Simulation summary

Formula  System  Method  Remark  Highest harmonic frequency of the guest (host atoms fixed) [cm⁻¹]  Guest harm. vib. freq. (2nd highest, glass fixed) [cm⁻¹]  3rd highest harmonic vibrational wavenumber of the guest in the rigid glass [cm⁻¹]
densified glassy SiO2  one Ne atom, static, min.-energy site, 1 cell, d(center–nearest atom) = 2.77 Å in pristine glass, min. contact d(Ne···O) = 2.79 Å  r2SCAN+rVV10  the glass is a bond-switching model  110  90  70